First-principles data

The (0001) surface plane of NpPd3 (P6_3/mmc) (21.3 Å film) was studied in LDA, where its work function equals 4.2 eV. Within HSE06, Cd substituting for Bi in La2BiO2 (I4/mmm) (1 in 5) is found to have a density of states within about 0.4 eV of the Fermi level of 0.189 states/eV per atom. Ni5AuIn2 (I4/mmm) was studied in BEEF-vdW, where its density of states within about 0.4 eV of the Fermi level equals 1.034 states/eV per atom, its spin polarisation near the Fermi level equals -9.05 % and its largest spin moment on one atom equals 0.122 μB. Within SevenNet-l3i5 (machine-learned potential), the (010) surface of Rh2Pd13 (P-1) (11.6 Å film) is found to have a surface energy of 1.2 J/m². Within PBEsol, a neutral Ge vacancy (next to 2 Ge, 4 Ir and 2 Ni) in Ge2IrNi (Pmc2_1) (32-atom cell, from the pure elements) is found to have a formation energy of 3.0 eV. A (100) thin film of Br4CaK2 (about 12 Å thick (on the ordered crystal's own axes), with Cl for the outermost Br) was studied in HSE06, where its calculated band gap equals 5.3 eV. The (11-20) surface of La3N2S (P-3m1) (5.7 Å film) was studied in PBEsol, where its density of states within about 0.2 eV of the Fermi level equals 0.488 states/eV per atom. Within B3LYP, La2S3 (R-3c) is found to have a calculated band gap of 4.1 eV. As measured, La2S3 (phase not stated) has a band gap of 2.77 eV. A neutral S-on-W antisite (site 2 of 3) in ordered W0.75Mo0.25S0.5Te1.5 (Pmm2) (48-atom cell) was studied in DSH, where its calculated widest gap near the Fermi level equals 0.520 eV and its calculated gap between filled and empty levels equals 0.520 eV. The (101) surface of Ta5Rh4Pt (P4/mmm) (11.2 Å film) was studied in HISS, where its density of states within about 0.2 eV of the Fermi level equals 0.539 states/eV per atom. Within mBEEF, Sn substituting for Ag in L12 Pt3Ag (Pm-3m) (1 in 8) (remark: doubtful: it includes the strain energy of another functional's geometry) is found to have a substitution energy of -1.7 eV. The (010) surface of LiP (P21/c) (9.8 Å film) was studied in r2SCAN, where its work function equals 4.3 eV. A neutral Ru vacancy (site 2 of 3) in Ti2Ru3Ir3Al4 (Imm2) (24-atom cell, from the pure elements) was studied in BEEF-vdW, where its formation energy equals 2.3 eV. Within LDA, an As-for-P substitution in P3Pd (Im-3) (1 in 24) is found to have a density of states within about 0.4 eV of the Fermi level of 0.395 states/eV per atom. TlIn4I5 (C2/m) was studied in HSE06, where its calculated widest gap near the Fermi level equals 1.524 eV and its calculated gap between filled and empty levels equals 1.524 eV. Within r2SCAN, Pb4Se3 (C2/m) is found to have a density of states within about 0.4 eV of the Fermi level of 0.365 states/eV per atom.